triclinic C₃₀H₂₄Cl₂CuN₄O₂ [P1̄] by r²SCAN+rVV10 -> μ0M 0.018 T